Simulation summary

At the r2SCAN level, the (101) surface of Zr3P (space group P42/n) shows a workfunction of 3.46 eV.
According to r2SCAN+rVV10, Ag8Hg3Ge4OsTe8S8 (space group C2) has a V/N of 26.3 A^3/atom.
According to r2SCAN, CaNi2Al5 (space group Immm) has a V/N of 16.6 A^3/atom.
At the r2SCAN level, the (001) surface plane of HfTaPd6 (space group P4/mmm) shows a γ_surf of 2.01 J/m2.
At the r2SCAN level, Co2Sn13 (space group P-1) shows a calculated band-gap energy of 0.00 eV.
According to r2SCAN, Mn4Co3 (space group R-3) has a maximum local moment m_max of 3.44 Bohr magnetons, a saturation magnetic polarisation J_s of 1.83 T, a spin polarization ratio at the Fermi energy (absolute value) of 85 % and an energy advantage of parallel spin alignment over the best alternative arrangement of -116 meV per magnetic atom.
According to r2SCAN+rVV10, Cd2AuGaSe4 (space group I-42m) has a magnetic moment per atom of 0.00 μ_B/atom.
According to r2SCAN+rVV10, GeSiS3 (space group P21/c) has a ρ of 2.82 g/cm3, an energy relative to competing phases of 26 meV per atom and an E_coh of 4.17 eV per atom.